formula & space group & case & functional & lowest Γ-point phonon frequency excluding acoustic modes (imaginary reported as negative) [cm^-1] \\
\hline
PtNi & R$\bar{3}$m, rhombohedral & (11$\bar{2}$0) in-plane biaxial strain of -1% & SevenNet-l3i5 (machine-learned potential) & 141.4 \\
LaY3Ag2 & P4/mmm & - & DFT-PBEsol & 59.14 \\
half-Heusler VCoSn & F$\bar{4}$3m, cubic & - & DFT-HSE06 & 232.2 \\
MnHfN$_2$ & P3m1, trigonal & with the lattice vectors of ZnHfN$_2$ & DFT-PBEsol & 98.76 \\